ZrMo2O8 (P-3m1) / PBE+D3(BJ) / ΔH_f -2.38 eV atom⁻¹